First-principles data

r²SCAN run on baria (BaO) [#194], (10-10) face finished: ionization potential = 2.42 eV; vs observed: BaO (Fm-3m): ionisation energy = 5 eV (photoemission threshold)
r²SCAN run on Ta21Se4S3 [#8] finished: net spin moment = 0.00 μ_B/atom
r²SCAN run on Ra4Nb6O13 [I4mm] (remark: the magnetic order is undecided) finished: net spin moment = 0.04 μ_B/atom
r²SCAN run on MnGeO4(100) surface [#65], on: cation (remark: with the H2O split) finished: H2O adsorption energy (ΔE_ads) at a cationic metal or metalloid center = -1.47 eV, relative energy of adsorption ΔE_ad(H2O) − ΔE_ad(NH3) at a surface metal or metalloid ion = 0.31 eV